Computed values

With r2SCAN, we obtain for Ta2NbN3 in Ima2 an electron-phonon resistivity at 300 K of 12 μΩ·cm.
With r2SCAN, we obtain for V$_3$C$_2$ in R$\bar{3}$c an electron-phonon resistivity at 300 K of 58 μΩ·cm.